First-principles data

SevenNet-0 (machine-learned potential) predicts that LiScRhSb in F-43m has a lowest ω_opt(Γ) (< 0 if imaginary) of 118.9 cm-1.